Calculated properties

crystal, symmetry, functional, result
cubic Ba3AsCl3, Pm-3m, r²SCAN+rVV10, electron effective mass m* 0.52 mₑ
trigonal ZnHfCl6, P-31c, r²SCAN+rVV10, 3d-projected electron count per Zn site in the occupied bands 10; centre of gravity of the occupied Zn 3d states with respect to the top of the valence band -4.80 eV; 5d-projected electron count per Hf site in the occupied bands 2.4; 3p-projected electron count per Cl site in the occupied bands 5.4; centre of gravity of the occupied Cl 3p states with respect to the top of the valence band -1.48 eV
orthorhombic Sc2CuZn3, Pmm2, r²SCAN, hyperbolic window width 0.00 eV; average imaginary part of the interband relative permittivity (800–2500 nm) 35
monoclinic Hf2ZrNi2Pd2As4, Pm, r²SCAN, Vzz at the Zr nucleus -3.84 ×10²¹ V/m²; asymmetry parameter η of the Zr EFG tensor 0.52; Zr NQCC (absolute value) 16.3 MHz; frequency of the uppermost Zr NQR line 4.67 MHz
tetragonal TiRhPdZn, I-4m2, r²SCAN, average volume of titanium atoms by Bader partitioning 9.4 Å³; average volume of rhodium atoms by Bader partitioning 18.1 Å³; average volume of palladium atoms by Bader partitioning 17.5 Å³; average volume of zinc atoms by Bader partitioning 11.8 Å³
hexagonal NaSnP, P6_3mc, r²SCAN+rVV10, closest Sn–P contact distance 2.60 Å; closest Na–P contact distance 2.94 Å
tetragonal Ti3FePt12, P4/mmm, r²SCAN, abs(m_spin) on Fe (SOC) 3.63 μB
C9H11NO6S, P-1, HSE06, calculated bandgap energy 3.07 eV